Computed values

At the DFT-PBEsol level, the (010) surface of ZnRh$_{2}$Y$_{2}$ (C2/c, no. 15) (8.0 Å film) shows a surface formation energy of 1.56 J/m^2.
According to DFT-r2SCAN, a neutral Cl monovacancy (site 2 of 2) in Rb$_{4}$HCl$_{2}$Br (P2/m, no. 10) (32-atom cell, from the pure elements) has a formation energy E$_{f}$ of 4.75 eV.
According to PET-OMat-S (machine-learned potential), CuScY (I4mm, no. 107) has a V/N of 22.4 Å3/atom.
At the HSE06+D3(BJ) level, a free-standing 2D crystal of Ge$_{3}$AsP$_{2}$ (C2/m, no. 12) (1 layer) shows a computed smallest direct gap of 2.552 eV.
At the DFT-r2SCAN level, Ca$_{3}$Pd$_{9}$B$_{2}$Sn (P$\bar{3}$m1, no. 164) shows a DOS within ~0.4 eV of E$_{F}$ of 0.316 states/eV per atom.
At the DFT-HSE06 level, the (100) surface of CuTlF$_{3}$ (I4/mcm, no. 140) (5.9 Å film) (remark: doubtful: it includes the strain energy of another functional's geometry) shows a surface formation energy of 0.17 J/m^2.
According to DFT-r2SCAN, Pt substituting for Si in Mn3Si (Fm-3m) (1 in 8) (remark: doubtful: the cells may be in different spin or electronic states, so their differences needn't come from the stated change) has a substitution energy E$_{sub}$ of -2.14 eV.
At the optB88-vdW level, As substituting for Te (site 2 of 5) in Sb4STe5 (Pm) (1 in 20) (remark: doubtful: it includes the strain energy of another functional's geometry) shows a substitution energy E$_{sub}$ of 0.67 eV.